{"formula": "hexagonal V2Mn3As3", "sg": "P6_3/mcm, no. 193", "xc": "r²SCAN+rVV10", "largest atom-resolved magnetic moment [μ_B]": 3.70, "μ_0M [T]": 0.90, "abs(P(E_F)) [%]": 9, "ferromagnetic stabilization energy relative to the lowest competing magnetic order [meV per magnetic atom]": 22}
{"formula": "monoclinic Ca3V2O8(310) surface", "sg": "C2/m, no. 12", "xc": "r²SCAN+U", "surface energy [J/m^2]": 0.72}
{"formula": "orthorhombic Sc2Cr3O12", "sg": "Fmm2, no. 42", "xc": "r²SCAN+rVV10", "energy relative to competing phases [meV/atom]": 36}
{"formula": "In4Al2S9", "sg": "Cmc21", "case": "(010) surface", "xc": "the study of adsorption in HSE06+D4 (starting from r²SCAN+rVV10's structures)", "HSE06+D4 adsorption energy of oxygen [eV]": 1.68, "HSE06-D4 adsorption energy of OH [eV]": 1.81, "E_ads(O) − E_ads(OH) (HSE06+D4) [eV]": -0.14}
{"formula": "Y2GeSi", "sg": "P21/m", "xc": "DFT-r2SCAN", "magnetic moment per atom [μB per atom]": 0.00}
{"formula": "rhombohedral Yb6Mg2Sb2Te5", "sg": "R-3m, no. 166", "xc": "r²SCAN+rVV10", "K_0 [GPa]": 45}
{"formula": "monoclinic SrY4Si3O13(010) surface", "sg": "P2_1/m, no. 11", "xc": "DFT-r2SCAN", "remark": "may be polar", "surface energy [J/m^2]": 2.04}
{"formula": "triclinic CaY7Mn7ThO24", "sg": "P1, no. 1", "xc": "r²SCANh", "calculated bandgap energy [eV]": 1.21}
{"formula": "ScMg2Si2", "sg": "P4/mbm", "case": "(001) surface", "xc": "DFT-r2SCAN", "workfunction [eV]": 3.49}
{"formula": "orthorhombic GaCr2O5(110) surface", "sg": "Cmcm, no. 63", "xc": "RPBE", "RPBE adsorption energy of H [eV]": -0.68}
{"formula": "monoclinic LiCaMg4Cr4Si5O20(AsO4)", "sg": "C2, no. 5", "case": "neutral oxygen vacancy defect (VO)", "xc": "r²SCAN+U", "vacancy-induced change in total magnetic moment [μ_B]": 0.00}
{"formula": "rhombohedral RbSrCl3", "sg": "R-3, no. 148", "xc": "r²SCAN+rVV10", "volume per atom [Å³ per atom]": 35.2}